With WC, we obtain for In8AuPd6 [R-3, No. 148] a density of states within about 0.4 eV of the Fermi level of 0.366 states/eV per atom. With r²SCAN+rVV10, we obtain for IrFeTa6 [Pm-3, No. 200] a density of states within about 0.4 eV of the Fermi level of 0.552 states/eV per atom.